Simulation summary

Task: estimate the LC-ωPBE-D3(BJ)/SMD//B3LYP-D4 result for the aqueous cleavage of the Si-P bond of SiH2(OH)-PH2 (a cluster model of phosphorus-doped silicon) by water (3 further explicit waters, in pure water, associative path) (remark: this method missed its lab check).
Answer: reactant-complex free energy at 25 °C, referenced to the free reactants 17.2 kJ mol⁻¹, ΔG‡(TS1) relative to separated reactants (Si–O formation + 3 H transfers, 25 °C) 90.0 kJ mol⁻¹, ΔG(INT) vs. separated reactants (adduct, 25 °C) 79.3 kJ mol⁻¹, ΔG‡ of TS2 (Si–P scission with 3 H transfers, 25 °C) measured from the separated reactants 96.6 kJ mol⁻¹ and Gibbs free energy change from the separated reactants to the product complex at 25 °C -58.6 kJ mol⁻¹

Task: estimate the r2SCAN on r2SCAN+rVV10 geometries result for an O atom (in C8H20HfO4; bonded to C and Hf; one of 3 alike) of reacted Hf(OEt)4 (split into C6H15HfO3 (on O) and C2H5O (on Si)) on amorphous SiO2 with a surface OH density of 4.1 nm⁻² (coverage 0.34 per nm²) (remark: one small patch, and a learned potential made the glass; the surface is metastable, as it has a lower form; other products may be lower).
Answer: Bader atomic charge q(O) in the electronic ground state -1.21 e, QTAIM charge of O in the presence of the core hole, including the hole's charge -0.69 e, number of electrons gained by the adsorbate on core-hole formation from Bader analysis, which overestimates the charge transfer 0.10 and max–min spread in initial-state O 1s chemical shifts among like atoms 0.26 eV

Task: estimate the LAK with a full core hole on r2SCAN geometries result for an O atom (neighbours Zn at 1.97 Å (which has 4 O), Zn at 2.08 Å (4 O), In at 2.11 Å (5 O)) in amorphous 1:3:6 indium-gallium-zinc oxide (defect-free, quenched sample 3, 1 eV broadening, energy scale calibrated to ZnO's measured peak) (remark: not checked against measurements; a learned potential made the glass).
Answer: oxygen K-edge photoabsorption cross section at peak 1 of 4 1.06 Mb, oxygen K-edge photoabsorption cross section at peak 2 of 4 0.58 Mb, oxygen K-edge X-ray absorption cross section at peak 3 of 4 0.52 Mb and O K-edge absorption cross section at the 4th of 4 peaks 0.53 Mb

Q: What does scalar-relativistic r2SCAN give for the Rh–Re pair (neutral atoms, isolated) (lowest electronic state found, relative to the separate atoms) (remark: not checked against measurements; lacks spin-orbit coupling, which matters here)?
A: The interatomic potential at 1.8 Å is 0.064 eV, the interatomic potential at 2 Å is -2.400 eV and the interatomic potential at 2.2 Å is -2.903 eV.